Simulation summary

We ran DFT-HSE06 on Ni on the Ti site in rutile (TiO2) (charge +1, spin 1/2, about C1 symmetry, nucleus: Ti with 6 O at 1.82 to 2.24 Å, 2.24 Å from the atom with the most spin) (remark: not checked against measurements; this charge is never the stable one; the ground state is unsure) and found that its quadrupole coupling eQVzz/h of ⁴⁷Ti is 23.8 MHz and its field-gradient asymmetry η is 0.87.